Task: estimate the SCAN result for triclinic NbSn2PtTe2Se6 (P-1, no. 2) (remark: doubtful: it includes the strain energy of another functional's geometry).
Answer: mixing enthalpy with respect to P2/m NbSn2PtTe8 and P2/m NbSn2PtSe8 3.858 meV per atom